[PBE] HfCrN2 (Pmm2): calculated band gap Eg = 0.00 eV
[PBEsol] Ta4SSe7 (P3m1) (remark: doubtful: it includes the strain energy of another functional's geometry): formation energy from the elements = -0.86 eV/atom
[PW91] SnSTe (F-43m), lattice fixed to that of MoSTe (remark: doubtful): density of states within about 0.4 eV of the Fermi energy = 0.332 states/eV per atom
[RPBE] AlMoTi2C2 (P63mc), external pressure of 7.5 GPa: volume = 12.2 Å³/atom
[PBE] AlGaN2 (P3m1), +0.5% isotropic strain within the (0001) plane: total energy per atom referenced to zero strain = 0.711 meV per atom, mean in-plane stress (negative in compression) = 2.092 GPa
[LDA] SnTiSr2O6 (I4/m), +1.5% axial strain in the [001] direction (remark: doubtful): reciprocal of the direction-averaged inverse hole effective mass = 1.892 m₀
[PBEsol] HgSnN2 (R3m), +1.2% uniaxial strain along [11-20]: lattice parameter a = 3.562 Å, lattice constant c = 17.62 Å, mass per unit volume = 8.853 g/cm3, average nearest-neighbor distance ⟨dNN⟩ = 2.106 Å, d_min(N–first shell) = 2.023 Å, largest N–ligand distance in the first coordination shell = 2.372 Å
[PET-OMat-S (machine-learned potential)] NbHfN2 (P4/mmm): formation energy from the elements = -1.37 eV/atom